DFT results

Calculations on Ge2WF8 [P-1, triclinic] with r2SCAN+U+rVV10 yield a stiffness matrix element C45 of -2.1 GPa, a stiffness matrix element C46 of -1.4 GPa and a stiffness matrix element C56 of 0.5 GPa.
With r2SCAN meta-GGA, we obtain for Zr3Co2Rh [P4/mmm] a stiffness matrix element C11 of 221 GPa, a stiffness matrix element C12 of 116 GPa, a stiffness matrix element C13 of 104 GPa, a stiffness matrix element C33 of 238 GPa, a stiffness matrix element C44 of 56.7 GPa and a stiffness matrix element C66 of 60.2 GPa.